First-principles data

amorphous multicomponent oxide with In, Ga and Zn cations in a mole ratio of 3:2:1, O atom (neighbours Ga at 1.80 Å (which has 3 O), Ga at 1.88 Å (5 O), Zn at 2.05 Å (4 O); 1.83 Å from the defect) at an O vacancy (charge +1; the missing O was bonded to 1 In, 1 Ga and 1 Zn; nearest metals Zn at 2.1 Å, In at 2.4 Å, Ga at 2.4 Å, Ga at 2.6 Å and Zn at 3.2 Å) by r2SCAN (remark: not checked against measurements; a learned potential made the glass; this form is never the stable one in HSE06) => ¹⁷O isotropic hfcc -39.3 MHz, smallest-magnitude principal component of the oxygen-17 hyperfine interaction -26.3 MHz, principal value of A(¹⁷O) with the second-largest magnitude -26.5 MHz, ¹⁷O hyperfine coupling A$_{zz}$ (largest-magnitude principal value) -64.9 MHz
amorphous Ga-Zn mixed oxide with a molar Ga-to-Zn ratio of 5:1, O atom (neighbours Ga at 1.84 Å (which has 4 O), Ga at 1.85 Å (4 O), Ga at 1.93 Å (3 O); 3.67 Å from the defect) at an O vacancy (charge +1; the missing O was bonded to 3 Ga; nearest metals Ga at 1.8 Å, Ga at 2.1 Å, Ga at 2.6 Å, Ga at 3.1 Å and Ga at 3.1 Å) by r2SCAN (remark: not checked against measurements; a learned potential made the glass; this form is never the stable one in HSE06) => ¹⁷O isotropic hfcc -58.8 MHz, smallest-magnitude principal component of the oxygen-17 hyperfine interaction -50.8 MHz, principal value of A(¹⁷O) with the second-largest magnitude -50.9 MHz, ¹⁷O hyperfine coupling A$_{zz}$ (largest-magnitude principal value) -74.6 MHz
amorphous Ga-Zn mixed oxide with a molar Ga-to-Zn ratio of 1:1, O atom (neighbours Ga at 1.87 Å (which has 4 O), Ga at 1.96 Å (3 O), Zn at 2.05 Å (4 O), Zn at 2.08 Å (4 O); 2.88 Å from the defect) at an O vacancy (charge +1; the missing O was bonded to 1 Ga and 2 Zn; nearest metals Ga at 1.7 Å, Zn at 2.0 Å, Zn at 2.1 Å, Zn at 2.9 Å and Zn at 3.8 Å) by r2SCAN (remark: not checked against measurements; a learned potential made the glass; this form is never the stable one in HSE06) => ¹⁷O isotropic hfcc -35.6 MHz, smallest-magnitude principal component of the oxygen-17 hyperfine interaction -27.5 MHz, principal value of A(¹⁷O) with the second-largest magnitude -27.6 MHz, ¹⁷O hyperfine coupling A$_{zz}$ (largest-magnitude principal value) -51.8 MHz
amorphous multicomponent oxide with In, Ga and Zn cations in a mole ratio of 1:2:1, O atom (neighbours Ga at 2.02 Å (which has 5 O), Zn at 2.05 Å (4 O), In at 2.14 Å (6 O), Zn at 2.15 Å (5 O); 2.64 Å from the defect) at interstitial H (charge 0; as H on metal; nearest metals Zn at 1.8 Å, Ga at 2.2 Å, In at 3.2 Å, In at 3.3 Å and Ga at 3.3 Å) by LAK on r2SCAN geometries (remark: a learned potential made the glass; the structure isn't a minimum in HSE06; this form is never the stable one in HSE06) => ¹⁷O isotropic hfcc -17.2 MHz, smallest-magnitude principal component of the oxygen-17 hyperfine interaction -6.3 MHz, principal value of A(¹⁷O) with the second-largest magnitude -6.4 MHz, ¹⁷O hyperfine coupling A$_{zz}$ (largest-magnitude principal value) -38.9 MHz
amorphous Ga-Zn mixed oxide with a molar Ga-to-Zn ratio of 1:2, O atom (neighbours Ga at 1.93 Å (which has 4 O), Zn at 1.98 Å (4 O), Zn at 2.12 Å (5 O), Ga at 2.18 Å (5 O); H at 2.29 Å; 2.29 Å from the defect) at interstitial H (charge 0; as H on metal; nearest metals Zn at 1.7 Å, Ga at 1.9 Å, Ga at 2.7 Å, Zn at 2.9 Å and Ga at 2.9 Å) by LAK on r2SCAN geometries (remark: a learned potential made the glass; the structure isn't a minimum in HSE06; this form is never the stable one in HSE06) => ¹⁷O isotropic hfcc -54.0 MHz, smallest-magnitude principal component of the oxygen-17 hyperfine interaction -20.0 MHz, principal value of A(¹⁷O) with the second-largest magnitude -20.0 MHz, ¹⁷O hyperfine coupling A$_{zz}$ (largest-magnitude principal value) -122 MHz
amorphous multicomponent oxide with In, Ga and Zn cations in a mole ratio of 2:3:1, O atom (neighbours Ga at 1.87 Å (which has 3 O), Ga at 1.87 Å (4 O), Ga at 1.96 Å (4 O); 3.08 Å from the defect) at an O vacancy (charge +1; the missing O was bonded to 2 In and 2 Ga; nearest metals Ga at 1.8 Å, Ga at 2.1 Å, In at 2.2 Å, In at 2.5 Å and Zn at 3.3 Å) by r2SCAN (remark: not checked against measurements; a learned potential made the glass; this form is never the stable one in HSE06) => ¹⁷O isotropic hfcc -56.5 MHz, smallest-magnitude principal component of the oxygen-17 hyperfine interaction -49.1 MHz, principal value of A(¹⁷O) with the second-largest magnitude -49.4 MHz, ¹⁷O hyperfine coupling A$_{zz}$ (largest-magnitude principal value) -70.9 MHz
a-Ga$_2$O$_3$, O atom (neighbours Ga at 1.84 Å (which has 4 O), Ga at 1.95 Å (4 O), Ga at 2.06 Å (5 O); 3.09 Å from the defect) at an O vacancy holding one H (charge 0; as H on metal; the missing O was bonded to 3 Ga; nearest metals Ga at 1.6 Å, Ga at 2.0 Å, Ga at 2.1 Å, Ga at 3.3 Å and Ga at 3.4 Å) by r2SCAN (remark: not checked against measurements; a learned potential made the glass; this form is never the stable one in HSE06) => ¹⁷O isotropic hfcc -54.6 MHz, smallest-magnitude principal component of the oxygen-17 hyperfine interaction -46.6 MHz, principal value of A(¹⁷O) with the second-largest magnitude -46.9 MHz, ¹⁷O hyperfine coupling A$_{zz}$ (largest-magnitude principal value) -70.3 MHz
amorphous multicomponent oxide with In, Ga and Zn cations in a mole ratio of 1:3:2, O atom (neighbours Ga at 1.90 Å (which has 4 O), Zn at 2.07 Å (3 O), In at 2.08 Å (6 O), In at 2.42 Å (5 O); 3.24 Å from the defect) at an O vacancy (charge +1; the missing O was bonded to 2 In, 1 Ga and 1 Zn; nearest metals In at 2.1 Å, Zn at 2.2 Å, In at 2.4 Å, Ga at 3.0 Å and Zn at 3.1 Å) by HSE06 on r2SCAN geometries (remark: not checked against measurements; a learned potential made the glass; this form is never the stable one in HSE06) => ¹⁷O isotropic hfcc -90.0 MHz, smallest-magnitude principal component of the oxygen-17 hyperfine interaction -80.0 MHz, principal value of A(¹⁷O) with the second-largest magnitude -80.0 MHz, ¹⁷O hyperfine coupling A$_{zz}$ (largest-magnitude principal value) -109 MHz